DFT results

crystal  symmetry  functional  calculated energy gap [eV]
Mg7O48SbTa16  Fmmm  HSE06  0.00